formula  case  theory  remark  electron barrier shift ΔΦ$_{e}$ at the upper interface (nonstoichiometric minus stoichiometric) [eV]
a shorted capacitor of polar (Pca21) Hf0.5Zr0.5O2 (001) between W(110) electrodes  8 cation planes thick, ordered alloy, bcc W strained to fit the film, abrupt single-domain model, polarization counted from cubic fluorite, with 1/2 H added for each outermost cation at its top interface, polarized toward the top interface  r²SCAN+rVV10  not checked against measurements  -0.15
ferroelectric Pca2_1 Hf$_{0.5}$Zr$_{0.5}$O$_{2}$(001) film sandwiched between Ti-terminated TiN(111) electrodes under short-circuit conditions  8 cation planes thick, ordered alloy, rock-salt TiN strained to fit the film, abrupt single-domain model, polarization counted from cubic fluorite, with 1 O removed for each outermost cation at its top interface, polarized toward the top interface  LDA on r²SCAN+rVV10 geometries  not checked against measurements; a band edge is near the Fermi level in r2SCAN+rVV10, so carriers may spill into the film; the reference film became distorted at an interface  -0.23
Ru/o-Hf$_{0.5}$Zr$_{0.5}$O$_{2}$/Ru stack in short circuit ((111)-oriented Pca2_1 film, (0001)-oriented metal)  6 cation planes thick, ordered alloy, hcp Ru strained to fit the film, abrupt single-domain model, polarization counted from cubic fluorite, with 1 O added for each outermost cation at its top interface, polarized toward the top interface  LDA on r²SCAN+rVV10 geometries  not checked against measurements  0.54
a shorted capacitor of tetragonal (P4mm) PbTiO3 (001) between RuO2-ended SrRuO3(001) electrodes  17 cation planes thick, ending in PbO, cubic perovskite SrRuO3 strained to fit the film, abrupt single-domain model, with Ba in place of all the outermost cations at its top interface, polarized away from the top interface  LDA on r²SCAN+rVV10 geometries  not checked against measurements; sensitive to spin; a band edge is near the Fermi level in r2SCAN+rVV10, so carriers may spill into the film; a band edge is near the Fermi level in r2SCAN+rVV10, so carriers may spill into the film in the reference capacitor  0.21
a shorted capacitor of polar (Pca21) Hf0.5Zr0.5O2 (001) between Mo(110) electrodes  8 cation planes thick, ordered alloy, bcc Mo strained to fit the film, abrupt single-domain model, polarization counted from cubic fluorite, with Nb in place of all the outermost cations and 1/2 O added for each outermost cation at its top interface, polarized toward the top interface  LDA on r²SCAN+rVV10 geometries  not checked against measurements  0.23
Al(111)/wz-Al$_{0.67}$Sc$_{0.33}$N(0001)/Al(111) heterostructure under short-circuit conditions  8 cation planes thick, ordered alloy with zigzag chains of the rarer cation, fcc Al strained to fit the film, abrupt single-domain model, with 1 N removed and 1 O added for each outermost cation at its top interface, polarized toward the top interface  LDA on r²SCAN+rVV10 geometries  not checked against measurements; an electrode reconstructed; carriers spilled into the film in r2SCAN+rVV10, so barriers and fields reflect a pinned band edge, not the interface; an electrode reconstructed in the reference capacitor  -1.28
metal-ferroelectric-metal stack of (001)-oriented P4mm PbTiO$_{3}$ and Pt(001) electrodes at zero bias  17 cation planes thick, ending in TiO2, fcc Pt strained to fit the film, abrupt single-domain model, with Sn in place of all the outermost cations at its top interface, polarized away from the top interface  PBEsol on r²SCAN+rVV10 geometries  not checked against measurements  0.01
tetragonal-phase (P4mm) BaTiO$_{3}$(001) with SrO-terminated SrRuO$_{3}$(001) top and bottom contacts shorted together  17 cation planes thick, ending in TiO2, cubic perovskite SrRuO3 strained to fit the film, abrupt single-domain model, with Zr in place of all the outermost cations at its top interface, polarized toward the top interface  PBEsol on r²SCAN+rVV10 geometries  not checked against measurements  0.19
Pt(111)/wz-Al$_{0.67}$Sc$_{0.33}$N(0001)/Pt(111) heterostructure under short-circuit conditions  8 cation planes thick, ordered alloy with zigzag chains of the rarer cation, fcc Pt strained to fit the film, abrupt single-domain model, with 2/3 N added for each outermost cation at its top interface, polarized toward the top interface  r²SCAN+rVV10  not checked against measurements  0.00
(0001)-oriented wurtzite Al$_{0.67}$Sc$_{0.33}$N between short-circuited titanium-terminated TiN(111) electrodes  8 cation planes thick, ordered alloy with zigzag chains of the rarer cation, rock-salt TiN strained to fit the film, single domain, with 1/3 N added for each outermost cation at its top interface, polarized away from the top interface  LDA on r²SCAN+rVV10 geometries  not checked against measurements; the electrode is strained by up to 5.6%; an interface reacted; carriers spilled into the film in r2SCAN+rVV10, so barriers and fields reflect a pinned band edge, not the interface  -0.97